Simulation summary

## C₂₆H₁₆N₆ (space group P1̄, triclinic)
r2SCAN+rVV10 results
stiffness coefficient c44: 7.9 GPa
stiffness coefficient c55: 6.9 GPa
stiffness coefficient c66: 7.8 GPa
stiffness coefficient c14: -2.2 GPa
stiffness coefficient c15: 1.8 GPa
stiffness coefficient c16: 4.2 GPa

## Ni₅Pt₆Zn (space group Cmmm, orthorhombic)
r²SCAN results
average QTAIM atomic volume of Ni: 9.9 Å^3
average QTAIM atomic volume of Pt: 16.7 Å^3
average QTAIM atomic volume of Zn: 9.8 Å^3

## NaHoCdCl₆ (space group P3̄1c, trigonal)
r2SCAN+rVV10 results
E_form: -2.15 eV atom⁻¹

## CaBi₂O₆ (space group P4₂/mnm, tetragonal)
r²SCAN results
Bi 6s orbital occupancy per atom: 1.0
centroid of the occupied Bi 6s PDOS (E_VBM = 0): -8.86 eV
Bi 6p orbital occupancy per atom: 1.1
centroid of the occupied Bi 6p PDOS (E_VBM = 0): -3.93 eV
O 2p orbital occupancy per atom: 5.0
centroid of the occupied O 2p PDOS (E_VBM = 0): -1.93 eV

## Sr₂NiPt (space group Amm2, orthorhombic)
r²SCAN results
bare plasma frequency ω_pl: 2.72 eV
Fermi velocity v_F (rms): 3.60 ×10⁵ m/s
ρλ: 27.5 ×10⁻¹⁶ Ω m²
ω_p,min: 2.02 eV
ħω_p (max): 3.31 eV
resistivity scaling figure of merit ρλ for the best axis: 16.3 ×10⁻¹⁶ Ω m²

## Sc₈As₃PS₃ (space group R3̄m, rhombohedral)
r²SCAN results
mean Bader charge on scandium atoms: 1.54 e
mean Bader charge on arsenic atoms: -1.85 e
mean Bader charge on phosphorus atoms: -1.90 e
mean Bader charge on sulfur atoms: -1.62 e

## Ca₂LaPaS₆ (space group R3, rhombohedral)
r2SCAN+rVV10 results
electron DOS mass m_de: 34 m₀
N_C (300 K): 4.9e+21 per cm³
energy separation to the next conduction band: 0.16 eV
hole effective mass m_h*: 3.9 m₀
valence-band density-of-states effective mass: 11 m₀
effective density of states in the valence band at 300 K: 9e+20 per cm³

## Y₂RuSi (space group Amm2, orthorhombic)
r²SCAN results
stiffness coefficient c11: 110 GPa
stiffness coefficient c12: 72.7 GPa
stiffness coefficient c13: 80.9 GPa
stiffness coefficient c22: 139 GPa
stiffness coefficient c23: 61.0 GPa
stiffness coefficient c33: 119 GPa

## Ba3Ge5 (space group Cmcm)
r²SCAN results
K_0: 39 GPa

## Ti₆CuAl (space group P6̄m2, hexagonal)
r²SCAN results
zz component of the Cu electric-field-gradient tensor in its principal axis system: 0.84 ×10²¹ V/m²
Cu quadrupolar asymmetry parameter η_Q: 0.08
magnitude of C_Q(Cu): 4.45 MHz
Cu NQR frequency ν_NQR (highest line): 2.23 MHz
zz component of the Al electric-field-gradient tensor in its principal axis system: -0.29 ×10²¹ V/m²
Al quadrupolar asymmetry parameter η_Q: 0.65

## CrIr2Pt (space group P4/mmm)
r²SCAN results
local magnetic moment on Cr: 2.58 Bohr magnetons
local magnetic moment on Ir: -0.27 Bohr magnetons
local magnetic moment on Pt: -0.11 Bohr magnetons

## CaC₂O₂N₂ (space group R3c, rhombohedral)
GW (G0W0 from r2SCAN) results
computed energy band gap: 6.46 eV

## CuHgUI₆ (space group C2, monoclinic)
r2SCAN+rVV10 results
largest magnetic moment from the spin density integrated over an atomic sphere: 2.52 Bohr magnetons

## NbV₅Mo₄ (space group P4/mmm, tetragonal)
r²SCAN results
shear modulus of elasticity: 44.7 GPa
Young modulus: 126 GPa
negative ratio of transverse to axial strain: 0.41
crystal density: 8.34 g/cm³
bulk modulus −V(∂P/∂V): 220 GPa
universal anisotropy factor A_U: 2.7

## stannite Cu2HgGeS4 (space group I-42m)
r²SCAN results
ab-plane effective electron mass: 0.11 m₀
electron effective mass along c: 0.095 m₀

## TmCr₂Si₂ (space group I4/mmm, tetragonal)
r²SCAN results
E_form: -0.56 eV atom⁻¹